DFT results

formula, theory, relative energy (starting structure = 0) [eV]
"Si: silicon with 1 F, 3 Si and 1 H added, in charge state +2, structure 0fe618", PBEsol, -0.04